First-principles data

Task: estimate the PBEsol+DMFT result for Li₁₄MnCuO₉ (space group P3) (under biaxial strain of +3% in the (0001) plane).
Answer: highest long-lived on-site d-electron moment in the paramagnetic (PM) phase 4.724 μB and maximum equal-time d-shell moment 4.751 μB

Q: What does PBEsol+DMFT give for AuCuBr₆ (space group P3̄)?
A: The highest long-lived on-site d-electron moment in the paramagnetic (PM) phase is 0.030 μB, the maximum equal-time d-shell moment is 0.284 μB and the QP mass enhancement is 1.001.

Task: estimate the PBEsol+DMFT result for TiS2 (space group P63/mmc).
Answer: highest long-lived on-site d-electron moment in the paramagnetic (PM) phase 0.063 μB, maximum equal-time d-shell moment 1.453 μB and QP mass enhancement 1.055

Task: estimate the PBEsol+DMFT result for ZrNbSi₂Bi₂ (space group P4mm).
Answer: highest long-lived on-site d-electron moment in the paramagnetic (PM) phase 0.063 μB, maximum equal-time d-shell moment 1.739 μB and QP mass enhancement 1.039